TiPtZn in P63/mmc
functional: r2SCAN meta-GGA
volume: 15 Å³ per atom

CsPm(SeO4)2 in P-3, no. 147
functional: r2SCAN meta-GGA
electrons per atom (filled shells, Cs 5p): 6.0
band centre from the valence band top (filled shells, Cs 5p): -5.21 eV
electrons per atom (filled shells, Pm 5d): 1.1
band centre from the valence band top (filled shells, Pm 5d): -3.02 eV
electrons per atom (filled shells, Se 4p): 1.4
band centre from the valence band top (filled shells, Se 4p): -4.96 eV

In(SeO3)(OH) in P-1, no. 2
functional: r2SCAN meta-GGA
electron effective mass: 1.50 electron masses

Rb4Ac3PuO8 in R-3m, no. 166
functional: r2SCAN+U
electrons per atom (filled shells, Rb 4p): 5.9
band centre from the valence band top (filled shells, Rb 4p): -12.32 eV
electrons per atom (filled shells, Ac 6d): 1.1
band centre from the valence band top (filled shells, Ac 6d): -3.51 eV
electrons per atom (filled shells, Ac 5f): 0.4
band centre from the valence band top (filled shells, Ac 5f): -2.96 eV

Cu3PO4 in P-3m1, no. 164
functional: r2SCAN meta-GGA
density: 5.22 g/cm³

HfPdAuZn in F-43m, no. 216
functional: r2SCAN meta-GGA
mean Bader basin volume (Hf): 12.9 Å³
mean Bader basin volume (Pd): 19.3 Å³
mean Bader basin volume (Au): 21.9 Å³
mean Bader basin volume (Zn): 12.9 Å³

LaAg2In3 in Immm
functional: r2SCAN meta-GGA
volume: 24 Å³ per atom

LaHf2Sn in Cmcm, no. 63
functional: r2SCAN meta-GGA
magnetic moment: 0.0 μB per atom